* GdBO3 in R-3c: DFT (r2SCAN) elastic shear modulus 52 GPa, elastic modulus (E) 139 GPa
* CuMgHgAlTe4 in I-4: DFT (r2SCAN) magnetization M 0.00 μB/atom
* Ni3Al4O9 in C2/m: DFT (r2SCAN) volume per atom 9.4 A^3/atom
* Rb2ZnSiH6 in P63mc: DFT (r2SCAN) volume per atom 20.6 A^3/atom
* monoclinic vaterite (CaCO3) in C2/c: DFT (r2SCAN) magnetization M 0.00 μB/atom
* BaO3 in Aea2: hybrid DFT (HSE06) calculated direct gap Eg^dir 4.49 eV, calculated SOC-corrected band gap 4.49 eV
* Ti2Au3C in P-3m1, (0001)-oriented surface: DFT (r2SCAN) specific surface energy 0.92 J/m2
* AgMg2GaSe4 in Pmn21: DFT (r2SCAN) volume per atom 25.7 A^3/atom
* Zn2TeSe in I-42d: hybrid DFT (HSE06) calculated bandgap 2.13 eV; vs measured: ZnSe0.5Te0.5 (alloy, F-43m): band gap = 2.3 eV
* HfWN2 in P63/mmc: DFT (r2SCAN) bulk modulus B 297 GPa
* Na2InGaTe4 in I-42m, (310)-oriented surface: r2SCAN+rVV10 specific surface energy 0.40 J/m2
* K2PtTe2 in Immm: DFT (r2SCAN) E_f -0.96 eV per atom
* NiPt in P3m1: DFT (r2SCAN) elastic shear modulus 95 GPa, elastic modulus (E) 250 GPa
* BaSrAlTaO6 in F-43m: hybrid DFT (HSE06) calculated bandgap 5.20 eV
* CoRuSiP in Pmn21: DFT (r2SCAN) magnetization M 0.00 μB/atom
* Ni2TiSi2O8 in C2/m: r2SCAN+U crystallographic density Dx 4.53 g cm⁻³, decomposition energy (negative if stable) 121 meV atom⁻¹
* Ca3WO6 in R-3: DFT (PBEsol) bulk modulus B 116 GPa
* Ni7Cu4Zn in P63: DFT (r2SCAN) crystallographic density Dx 9.20 g cm⁻³, decomposition energy (negative if stable) 44 meV atom⁻¹, atomisation energy per atom 4.13 eV per atom, electronic DOS g(EF) 0.98 per eV per atom
* Tl4TiO4 in P42/n: DD-r2SCANH with spin-orbit coupling excess of the smallest direct bandgap over the fundamental bandgap at the DD-r2SCANH level 0.00 eV
* NaBa5(BO3)3Te in I4/mcm: hybrid DFT (HSE06) E_f -2.67 eV per atom
* Be4TeSe3 in R3m: HSE06 with spin-orbit coupling ΔEg (smallest vertical gap minus band gap, HSE06 with SOC) 1.29 eV, HSE06 energy gap without minus with spin-orbit interaction 0.30 eV
* Nb2CSe2 in P63mc: r2SCAN+rVV10 crystallographic density Dx 6.87 g cm⁻³, decomposition energy (negative if stable) 45 meV atom⁻¹, atomisation energy per atom 6.22 eV per atom, electronic DOS g(EF) 0.14 per eV per atom
* Mn3O2(TeO3)2 in C2: r2SCAN+U+rVV10 elastic shear modulus 23 GPa, elastic modulus (E) 61 GPa
* Pb2BeSi2O7 in P-421m: a learned potential, harmonic, on a structure that the potential relaxed and DFT didn't lowest Γ-point optical phonon frequency from a machine-learned potential (negative if imaginary) 39 cm⁻¹, maximum phonon frequency at Γ from a machine-learned interatomic potential (no NAC) 1037 cm⁻¹, phonon ω_min over cell-doubling q (ML potential, < 0 if imaginary) 41 cm⁻¹, most negative phonon frequency (MLIP, 0 if no imaginary modes) 0 cm⁻¹, upper limit of the phonon spectrum predicted by an ML potential 1083 cm⁻¹, mean phonon frequency ⟨ω⟩ (MLIP) 441 cm⁻¹
* TaNi4Pb in P4/nmm, (001) surface, no spin: DFT (r2SCAN) specific surface energy 0.18 J/m2
* SbB3N3Cl3 in P21: hybrid DFT (HSE06) calculated bandgap 3.48 eV
* LiBa3AlSb2Se2 in P2/m: DFT (r2SCAN) elastic shear modulus 24 GPa, elastic modulus (E) 59 GPa
* BeGa2SbAsTe in P3m1: r2SCAN+rVV10 E_f -0.31 eV per atom
* TiTaFe4Al2 in P4/mmm, (110) surface: DFT (r2SCAN) specific surface energy 2.30 J/m2
* CuTe2 in P-3m1: r2SCAN+rVV10 E_f -0.01 eV per atom
* Na3IrAu2Sn3 in P-62m, (21-31)-oriented surface: DFT (r2SCAN) specific surface energy 0.68 J/m2
* LiBaMgGaSiN4 in I-4: r2SCAN+rVV10 crystallographic density Dx 4.88 g cm⁻³, decomposition energy (negative if stable) 122 meV atom⁻¹, atomisation energy per atom 4.60 eV per atom